First-principles data

With HSE06 hybrid DFT, we obtain for Bi on In's site in BiIn3S4 (Cc) (site 4a at 0.03 0.39 0.78) (remark: further charges may be stable; From another starting structure this defect rearranged the whole cell, so a lower form exists, its energies are upper limits, and its levels may be wrong) an ε(2+/0) − Ev of 0.82 eV and an Ec − ε(2+/0) of 0.39 eV.
With DD-RSH-CAM, we obtain for a missing Se atom in chalcopyrite silver gallium diselenide an ε(2+/0) − Ev of 0.81 eV, an Ec − ε(2+/0) of 1.08 eV, an ε(0/-) − Ev of 1.51 eV and an Ec − ε(0/-) of 0.38 eV.
With DD-RSH-CAM, we obtain for Si on Se's site in SiSe2 (I-42d) an ε(-/2-) − Ev of 3.40 eV and an Ec − ε(-/2-) of 0.29 eV.
With HSE06 hybrid DFT, we obtain for O vacancy in Ca4P6O19 (P-1) (site 2i at 0.18 0.97 0.44) (remark: further charges may be stable) an ε(2+/+) − Ev of 2.23 eV, an Ec − ε(2+/+) of 5.21 eV, an ε(+/0) − Ev of 2.64 eV and an Ec − ε(+/0) of 4.80 eV.